Simulation summary

When an Au-on-Zn substitution (site 1 of 4) in Hg1 S2 Te3 Zn4 (space group No. 8) (1/12 substitution) is calculated with r²SCAN, the lattice constant a is 14.02 Å, the unit-cell edge length b is 4.089 Å, the unit cell dimension c is 10.35 Å, the avg. dopant–NN distance (4 neighbors) is 2.662 Å and the volume change per atom is 0.138 %.

We ran r²SCAN on Fe2 Hf2 In2 Ir1 Rh1 (space group No. 115) and found that its volume is 15.9 Å3/atom.

When the (010) surface of Nb5V (space group C2/m) (13.6 Å film) is calculated with HSE12s, the computed band gap is 0.00 eV.

We ran vdW-DF3-opt1 on GaAl3P2As2 (space group P3m1) and found that its computed largest E_g near the Fermi energy is 1.244 eV and its computed energy separation between the highest filled and lowest empty states is 1.244 eV.